Computed values

## Pb2SrCaTi4O12 (I4/mmm, #139)
LDA results
heat of formation: -3.06 eV/atom

## GaAlO3 (I4/mcm)
PBEsol results
heat of formation: -2.12 eV/atom